Calculated properties

| compound | case | method | deformation energy of the surface [eV] | deformation energy of the adsorbate [eV] | interaction energy of the deformed adsorbate and surface [eV] | nonlocal dispersion term of the adsorption energy [eV] |
|---|---|---|---|---|---|---|
| SiMe2(NMe2)2 adsorbed on fluorinated bixbyite Y2O3(111), with 3.1 bridging F per nm² | coverage 0.52 per nm², intact | r2SCAN+rVV10 | 0.18 | 0.57 | -2.11 | -0.69 |
| EtOH adsorbed on 4H-SiC(000-1), with one H on each top C atom | coverage 1.02 per nm², intact | r2SCAN+rVV10 | 0.01 | 0.00 | -0.29 | -0.18 |